First-principles data

Formula	Symmetry	System	Functional	Remark	Formation enthalpy [eV]
cubic MgRh4Sr	F-43m, #216	neutral strontium vacancy defect (Vac_Sr), 24-atom cell, from the pure elements	DFT-PBEsol	-	2.91
Dion–Jacobson BiCsNb2O7	-	neutral cesium vacancy defect (Vac_Cs), 44-atom cell, from the pure elements	DFT-PBEsol	-	4.87
cubic Sc7Y	Fm-3m, #225	neutral oxygen at an interstitial site (O_i), 32-atom cell, Y-rich	DFT (LDA)	doubtful: it includes the strain energy of another functional's geometry	-6.70
Sr2IrCu3Ga4	P-4m2	neutral Cu-on-Ga antisite (site 3 of 3), 30-atom cell, from the pure elements	PET-OMAD-S (machine-learned potential)	-	1.23